{"formula": "In3AlTe6", "sg": "R3", "xc": "PBEsol+D3", "DOS near E_F (about ±0.2 eV) [states/eV per atom]": 0.100}
{"formula": "AlOsMn", "sg": "P4/nmm", "case": "ε_[100] = +1%, uniaxial", "xc": "optB88-vdW", "DOS near E_F (about ±0.2 eV) [states/eV per atom]": 0.895}
{"formula": "In5As2Sb3", "sg": "R3m", "xc": "optB86b-vdW", "DOS near E_F (about ±0.2 eV) [states/eV per atom]": 0.050}
{"formula": "ordered Ti1.5Hf0.5Cu", "sg": "P4/mmm", "case": "same cell size and shape as Sc3HfCu2", "xc": "hybrid DFT (HSE06)", "DOS near E_F (about ±0.2 eV) [states/eV per atom]": 0.622, "spin polarization ratio near the Fermi energy [%]": -4.69, "largest local magnetic moment (spin contribution) [μ_B]": 1.423}
{"formula": "AuPtRuV", "sg": "Pmmm", "case": "(100)-plane biaxial strain: +3%, cell clamped out of plane", "xc": "r2SCAN+D3(BJ)-ATM", "remark": "doubtful", "DOS near E_F (about ±0.2 eV) [states/eV per atom]": 0.782, "average Fermi velocity [10⁵ m/s]": 2.993, "spin polarization ratio near the Fermi energy [%]": 79.70, "largest local magnetic moment (spin contribution) [μ_B]": 1.880, "E_strain [meV atom⁻¹]": 35.81, "average of the two in-plane principal stresses (tension taken as positive) [GPa]": 11.77}
{"formula": "SnNi3N", "sg": "Pm-3m", "case": "+1.5% (111) biaxial strain", "xc": "LAK", "DOS near E_F (about ±0.2 eV) [states/eV per atom]": 0.620, "E_strain [meV atom⁻¹]": 2.781, "average of the two in-plane principal stresses (tension taken as positive) [GPa]": 2.474}
{"formula": "Ir2Mg", "sg": "Fd-3m", "xc": "DFT (LDA)", "DOS near E_F (about ±0.2 eV) [states/eV per atom]": 0.931}
{"formula": "Nb2Ta2CN", "sg": "P3m1", "case": "+2% (0001) biaxial strain", "xc": "r2SCAN+SOC", "DOS near E_F (about ±0.2 eV) [states/eV per atom]": 0.379, "E_strain [meV atom⁻¹]": 15.24, "average of the two in-plane principal stresses (tension taken as positive) [GPa]": 8.803}
{"formula": "AgMgAs", "sg": "P4/nmm", "case": "same cell size and shape as MgAgSb", "xc": "hybrid DFT (HSE06)", "DOS near E_F (about ±0.2 eV) [states/eV per atom]": 0.061}
{"formula": "IrRh5", "sg": "P4/mmm", "xc": "hybrid DFT (HSE06)", "DOS near E_F (about ±0.2 eV) [states/eV per atom]": 0.871}
{"formula": "ScHfMo4", "sg": "F-43m", "case": "at 2.5 GPa", "xc": "DFT (LDA)", "DOS near E_F (about ±0.2 eV) [states/eV per atom]": 0.712}
{"formula": "AgNi2Cr", "sg": "P4/mmm", "xc": "DFT (r2SCAN)", "DOS near E_F (about ±0.2 eV) [states/eV per atom]": 0.826, "average Fermi velocity [10⁵ m/s]": 3.188}